DFT results

compound	space group	case	theory	remark	result
diamond cubic Si	Fd-3m	interstitial Rh, charge +1, spin 1, about Td symmetry, nucleus: Si with 4 Si at 2.36 to 2.40 Å and 1 Rh at 2.75 Å, 2.75 Å from the atom with the most spin, mean of 6 alike	HSE	-	Voronoi atomic spin population ρ 0.024 electrons; Ns↑ − Ns↓ in the atom's PAW sphere 0.001 electrons; site-projected net spin of p character (PAW sphere) 0.004 electrons; Nd↑ − Nd↓ in the atom's PAW sphere 0.005 electrons
m-hafnium oxide	-	fluorine incorporated on the oxygen sublattice neighboring indium incorporated on the hafnium sublattice (FO–InHf), charge -1, spin 1/2, on the O site with 3 Hf at a mean 2.08 Å, about C1 symmetry, nucleus: Hf with 7 O at 2.06 to 2.24 Å, 4.01 Å from the atom with the most spin	HSE	this charge is never the stable one	Voronoi atomic spin population ρ 0.015 electrons; Nd↑ − Nd↓ in the atom's PAW sphere 0.013 electrons
HZO	Pc	strontium incorporated on the hafnium sublattice neighboring tantalum incorporated on the hafnium sublattice (SrHf–TaHf), polar orthorhombic phase, Hf and Zr in alternate (001) planes, charge 0, spin 1/2, about C1 symmetry, nucleus: Hf with 7 O at 2.03 to 2.26 Å, 2.08 Å from the atom with the most spin	HSE	this charge is never the stable one	Voronoi atomic spin population ρ -0.014 electrons; Ns↑ − Ns↓ in the atom's PAW sphere -0.001 electrons; site-projected net spin of p character (PAW sphere) -0.001 electrons; Nd↑ − Nd↓ in the atom's PAW sphere -0.013 electrons
4H-silicon carbide	P63mc	interstitial platinum atom (Pt_i), 4H polytype, charge +1, spin 1/2, about C1 symmetry, nucleus: Si with 4 C at 1.85 to 1.93 Å and 1 Pt at 2.53 Å, 1.87 Å from the atom with the most spin	r²SCAN on HSE06 geometries	-	Voronoi atomic spin population ρ 0.009 electrons